We ran RPBE on the (100) surface of strontium indium oxide Sr3InO in Pm-3m and found that its adsorption energy of N by RPBE is -0.45 eV.
When the (0001) surface of Mn3Al10 intermetallic in P63/mmc is calculated with RPBE, the adsorption energy of N by RPBE is -1.60 eV.
When the (110) surface of nickel zirconium nitride NiZr2N2 in I4/mmm is calculated with RPBE, the adsorption energy of N by RPBE is -0.76 eV.
When the (010) surface of Sc4P3Se in Cmmm is calculated with RPBE, the adsorption energy of N by RPBE is 0.64 eV.
When the (110) surface of CoGeAs in Pmn21 is calculated with RPBE, the adsorption energy of N by RPBE is 0.92 eV.
When La8Sn5Bi intermetallic in I-4 is calculated with RPBE, the adsorption energy of N by RPBE is -2.57 eV.
We ran RPBE on the (110) surface of tetragonal Fe3B in I-4 and found that its adsorption energy of N by RPBE is 0.06 eV.
We ran RPBE on the (001) surface of ThGeTe in I4/mmm and found that its adsorption energy of N by RPBE is 1.20 eV.
We ran RPBE on the (101) surface of SrZn in Pnma and found that its adsorption energy of N by RPBE is -0.63 eV.